DFT results

| Crystal | Space group | Functional | Formation energy per atom [eV atom⁻¹] |
|---|---|---|---|
| Rb2NaP | P6_3/mmc | r2SCAN+rVV10 | -0.4 |